Simulation summary

rev-vdW-DF2 gives a sheet of WSeTe (+4.8% biaxial strain in its plane) a ΔE vs. the undeformed cell of 55.71 meV per atom and an average in-plane stress (tensile positive) of 4.991 N/m.

EAM (force field) gives Cr3Si-type Mo3Al (biaxial ε∥ = +1.2%, (001) plane) a ΔE vs. the undeformed cell of 6.167 meV per atom and a half-trace of the in-plane stress tensor (compression negative) of 4.957 GPa.

PET-MAD-S 1.6 (machine-learned potential) predicts that PbAlS2F in P4/mmm (+4.5% shear strain between [001] and [100]) has a ΔE vs. the undeformed cell of 6.442 meV per atom and a shear stress σs of 2.624 GPa.

MEAM (force field) predicts that one-dimensional long-period superstructure PdCu3 in P4/mmm (shear strain of +5.4% between the [001] and [100] directions) has a ΔE vs. the undeformed cell of 8.927 meV per atom and a shear stress σs of 4.448 GPa.

PET-OMAD-S (machine-learned potential) predicts that ordered Si0.5Ge0.5 in P63mc (biaxially strained by -4.5% in the (11-20) plane, cell otherwise fixed) has a ΔE vs. the undeformed cell of 54.90 meV per atom and a half-trace of the in-plane stress tensor (compression negative) of -10.07 GPa.

PBE+D3(BJ) predicts that BiSbSeTe2 in Cm (biaxial ε∥ = -1.5%, (001) plane) has a ΔE vs. the undeformed cell of 2.754 meV per atom and a half-trace of the in-plane stress tensor (compression negative) of -0.939 GPa.

PET-OMat-S (machine-learned potential) gives B2 NiAl in Pm-3m (-1% uniaxial strain along [110]) a ΔE vs. the undeformed cell of 0.713 meV per atom and a σ (uniaxial, tension positive) of -1.900 GPa.

MACE-MPA-0 (machine-learned potential) predicts that MnSiCO in Cm (biaxial ε∥ = +0.75%, (001) plane) has a ΔE vs. the undeformed cell of 1.087 meV per atom and a half-trace of the in-plane stress tensor (compression negative) of 1.927 GPa.